TiVC2 (P4/mmm), neutral Ti monovacancy, 32-atom supercell, elemental reference states; MACE-MPA-0 (machine-learned potential); E_form 6.91 eV
AlGaMgO4 (R3m), neutral Li interstitial, 28-atom cell, from the pure elements; RPBE+D3 (remark: doubtful: it includes the strain energy of another functional's geometry); E_form 1.41 eV
AgCuI2 (P3m1), neutral Cu-on-Ag antisite, 36-atom supercell, elemental reference states; GGA-PBEsol; E_form 0.14 eV
HfTa3C4 (Pm-3m), neutral Hf-on-Ta antisite, 32-atom supercell, elemental reference states; LAK (remark: doubtful: it includes the strain energy of another functional's geometry); E_form -0.93 eV
face-centered cubic Ru, neutral Ru self-interstitial, 27-atom supercell, elemental reference states; GGA-PBEsol; E_form 7.92 eV
GeSb2STe3 (R3m), neutral Ge monovacancy, 28-atom supercell, elemental reference states; rev-vdW-DF2; E_form 1.26 eV
Hf3TiO8 (I-42m), neutral O vacancy (4-fold site), 24-atom cell, from the pure elements; GGA-PBE; E_form 5.66 eV
Zn2SSe (R3m), neutral S-on-Se antisite, 28-atom cell, from the pure elements; LDA (remark: doubtful: it includes the strain energy of another functional's geometry); E_form -0.42 eV
ordered W0.75Mo0.25Si2 (P2/m), neutral W monovacancy (site 2 of 2), 24-atom supercell, elemental reference states; r²SCAN+D3(BJ); E_form 3.65 eV
RuCuAl4 (R-3m), neutral Al-on-Ru antisite, 24-atom supercell, elemental reference states; GGA-PBEsol; E_form 1.36 eV
WMoSi4 (Pmmn), neutral Mo vacancy, 24-atom cell, from the pure elements; LDA (remark: doubtful: it includes the strain energy of another functional's geometry); E_form 4.12 eV
NiCu2Zn (P4/mmm), neutral Cu vacancy, under -1.6% of biaxial strain in the (001) plane, 32-atom cell, from the pure elements; GGA-PBEsol; E_form 1.21 eV
TaMoS2Se2 (P-6m2), neutral Ta-on-Se antisite, under -3% of biaxial strain in the (0001) plane (on the ordered crystal's own axes), 24-atom cell, from the pure elements; LDA (remark: doubtful: it includes the strain energy of another functional's geometry); E_form 2.23 eV
Ge3C (P6_3mc), neutral Ge monovacancy (next to 3 C), Ge-rich environment, 32 atoms per supercell; AM05 (remark: doubtful: it includes the strain energy of another functional's geometry); E_form -0.34 eV
ordered Sn0.25Ge0.125Si0.625 (Cm), neutral Si-on-Sn antisite (site 2 of 4), 48-atom supercell, elemental reference states; GGA-PBEsol (remark: doubtful); E_form -0.41 eV
WMo3S6Se2 (P3m1), neutral O at an interstitial site, 36-atom supercell, elemental reference states; SCAN (remark: doubtful: it includes the strain energy of another functional's geometry); E_form -0.15 eV
As2Sb2Se3Te3 (Cm), neutral Te monovacancy (site 2 of 3), 30-atom supercell, elemental reference states; r²SCAN+rVV10 (remark: doubtful: it includes the strain energy of another functional's geometry); E_form 1.21 eV
Ga2BAl3N6 (P31m), neutral Al-on-Ga antisite, 36-atom supercell, elemental reference states; GGA-PBEsol; E_form -1.65 eV
MgCdSn2O6 (R3), neutral O self-interstitial, 40-atom supercell, elemental reference states; PBE+D3 (remark: doubtful: it includes the strain energy of another functional's geometry); E_form 1.76 eV
NbV3O8 (Cmmm), neutral O vacancy (site 3 of 3), 24-atom cell, from the pure elements; GGA-PBEsol; E_form 4.44 eV
GeSi9 (Cm), neutral Ge-on-Si antisite (site 2 of 9), 30-atom cell, Ge-rich; revTPSS (remark: doubtful: it includes the strain energy of another functional's geometry); E_form 0.07 eV
AlB2-type MnB2, neutral B monovacancy, Mn-rich environment, 24 atoms per supercell; GGA-PBEsol; E_form 0.12 eV
YHfZr2 (P3m1), neutral Hf interstitial, 48-atom cell, from the pure elements; GGA-PBE; E_form 2.68 eV
GaAl5N6 (P3m1), neutral Al monovacancy (site 5 of 5), 48-atom supercell, elemental reference states; GGA-PBEsol; E_form 9.50 eV
CoNiSi4 (C2/m), neutral Si vacancy (next to 1 Co and 3 Ni), 36-atom cell, from the pure elements; PET-OMat-S (machine-learned potential); E_form 1.68 eV
MnP2GeSe6, neutral Ge-on-P antisite in a sheet, 30-atom supercell, elemental reference states; SevenNet-0 (machine-learned potential); E_form -0.49 eV
B2 LuIr (Pm-3m), neutral Ir vacancy, 32-atom cell, Ir-rich; SevenNet-l3i5 (machine-learned potential); E_form 1.25 eV
MoSSe (P-6m2), neutral S-on-Mo antisite (next to 6 Se), 24-atom cell, from the pure elements; LDA (remark: doubtful: it includes the strain energy of another functional's geometry); E_form 4.91 eV
PbMoO4 (C2/c), neutral Pb vacancy, 24-atom cell, from the pure elements; GGA-PBEsol; E_form 5.16 eV
SnPtS2Se2 (P3m1), neutral Sn self-interstitial, 24-atom supercell, elemental reference states; PBE+D3(BJ); E_form 0.27 eV
TaC (P6_3mc), neutral Ta monovacancy (site 2 of 2), Ta-rich environment, 32 atoms per supercell; revTPSS (remark: doubtful: it includes the strain energy of another functional's geometry); E_form 4.04 eV
TiVO4 (Cmmm), neutral vanadium monovacancy, 24-atom supercell, elemental reference states; GGA-PBEsol; E_form 6.68 eV